According to hybrid DFT (HSE06), BaPbMgF6 (Cmcm) has a cell volume per atom of 14.5 Å³/atom.
According to DFT (PBEsol), Sc₂Hf₂Zr (R3̄m) has a cell volume per atom of 22.2 Å³/atom.